Simulation summary

C4 Mo1 Nb1 Ti2 in R-3m by DFT-LDA => density of states within about 0.2 eV of the Fermi level 0.389 states/eV per atom
Y3GaSi3 in Imm2, (100) surface, 9.7 Å film by PET-MAD-S 1.6 (machine-learned potential) => surface energy 1.17 J/m²
MgAl2O4 in I41/amd, Cd substituting for Mg, 1 in 4 by DSH => calculated widest gap near the Fermi level 7.885 eV, calculated gap between filled and empty levels 7.885 eV
Co8 Li1 Si4 Ti3 in Pm-3m by DFT (PBEsol) => magnetic moment 0.31 μB per atom
Co2 Fe3 Ni3 in P4mm by GAM => magnetic moment 1.72 μB per atom
ordered In0.25Ga0.75P0.25Sb0.75 in P1 by r2SCAN+D3(BJ)-ATM => calculated gap between filled and empty levels 0.000 eV
Ge1 Sb2 Ti5 in C2/c by r2SCAN meta-GGA => lattice constant a 11.63 Å, lattice constant b 10.41 Å, lattice constant c 5.175 Å
Be6NiO8 in Fm-3m by MACE-MPA-0+D3(BJ) (machine-learned potential) => elastic constant C11 156.9 GPa, elastic constant C12 175.4 GPa, elastic constant C44 174.5 GPa, highest zone-centre vibration of the computed cell 719.8 cm⁻¹
Al2 N6 Ti5 V3 in P3m1, Bi substitutional on Ti (site 2 of 5), 20% Bi substitution by WC => density of states within about 0.4 eV of the Fermi level 0.430 states/eV per atom
Cs1 Pb1 Se3 in P-1 by HSE06 hybrid DFT => volume 40.0 Å³ per atom
Hf2 Ru1 in P4/mmm, (110) surface, 6.8 Å slab by DFT (PBEsol) => density of states within about 0.2 eV of the Fermi level 0.812 states/eV per atom
S3 Se3 Ti2 Zr1 in R3 by LDA (VWN) => calculated band gap 0.00 eV